Calculated properties

Task: estimate the DFT (PBEsol) result for the (001) tetragonal Si2W surface (I4/mmm, no. 139) (3.9 Å film).
Answer: mean density of states in a window of roughly ±0.2 eV centred on E_F 1.150 states/eV per atom

Q: What does DFT-LDA give for the (001) B27 SiTi surface (9.9 Å film)?
A: The mean density of states in a window of roughly ±0.2 eV centred on E_F is 0.838 states/eV per atom.